Calculated properties

r²SCAN with HSE06 band edges gives CdY on amorphous HfO2 (remark: a learned potential made the glass; doubtful) a hole barrier of 4.52 eV.

r²SCAN+rVV10 gives monoclinic TaSb$_2$ (20$\bar{1}$) deposited on orthorhombic Zn$_2$SnO$_4$ (010) [spinel (110)] a shortest distance across of 1.83 Å and an interface dipole of 0.686 eV.